* Sr_i in a-Si:H ([H] = 10 at.%), charge 0, mean over cells' lowest sites: DFT-r2SCAN (remark: this method missed its lab check; a learned potential made the glass) nearest-neighbor distance of Sr 2.60 angstrom